First-principles data

According to r²SCAN, oxygen vacancy (V_O) close to the interface between amorphous Al2O3 and amorphous InGa3Zn2O8 (4.9 Å into the amorphous InGa3Zn2O8 from interface 1, total charge 0, reaction: the O vacancy + H2 → 2 H on its cations) (remark: one path at one site in one model; only H's modes are counted; not checked against measurements) has a ΔE_ZPE‡ (forward, H) of -0.107 eV, a ΔZPE of the forward barrier for D of -0.076 eV, a ZPE(transition state) − ZPE(final state) for hydrogen of -0.082 eV, a ZPVE correction to the reverse reaction barrier with D of -0.058 eV, a reaction ZPE change, products minus reactants, with ¹H of -0.025 eV and a zero-point vibrational energy (ZPVE) correction to the energy of reaction, deuterium case of -0.018 eV.